Simulation summary

Task: estimate the r²SCAN+rVV10 result for (benzene)(1,3-cyclohexadiene)ruthenium adsorbed on bare Mo(110) (coverage 0.89 per nm², intact) (remark: partly dissociated, with a bond stretched by over 18%).
Answer: net charge of the adsorbed species by Bader partitioning -1.84 e and ΔWF on adsorption -1.39 eV

Task: estimate the r²SCAN+rVV10 result for MoCl5 on Ru(0001)-(1×1)-H with H in fcc hollow sites (coverage 0.99 per nm², intact).
Answer: net charge of the adsorbed species by Bader partitioning -0.42 e, ΔWF on adsorption 1.11 eV and absolute value of the Hirshfeld magnetic moment on the adsorbate 1.53 μ_B

Q: What does rev-vdW-DF2 give for Ir(111) with adsorbed NH2N?
A: The net charge of the adsorbed species by Bader analysis is -0.37 e, the ΔWF on adsorption, 1.03 nm² per adsorbate is -0.73 eV and the highest adsorbate normal-mode frequency (harmonic approximation) is 3437 cm^-1.

Task: estimate the r²SCAN+rVV10 result for TiBr4 on partially silylated alpha-cristobalite SiO2(101) with 2.4 OSiMe3 and 2.4 OH per nm² (coverage 0.61 per nm², intact) (remark: distant slab atoms move, so it may depend on the cell's size; one of several forms of this termination).
Answer: net charge of the adsorbed species by Bader partitioning 0.03 e and adsorbate-induced shift of the vacuum level 0.48 eV

Task: estimate the rev-vdW-DF2 result for Rh(cyclo[C(CHCH3)CHCHCHCH]) adsorbed on Rh(111) precovered with 3.0 I per nm² (1.01 nm² cell).
Answer: net charge of the adsorbed species by Bader analysis -0.12 e, adsorption-induced work function shift Δφ -0.50 eV and highest adsorbate normal-mode frequency (harmonic approximation) 3085 cm^-1

Q: What does rev-vdW-DF2 give for Cu(111) with adsorbed CH3N(CH3)CH2C(CH2)O?
A: The net charge of the adsorbed species by Bader analysis is -0.50 e, the ΔWF on adsorption, 0.9 nm² per adsorbate is -1.26 eV and the highest adsorbate normal-mode frequency (harmonic approximation) is 3086 cm^-1.